Calculations on tetragonal intermetallic Mg2YCo2 (#139) with AM05 yield a volume per atom of 17.6 Å³/atom.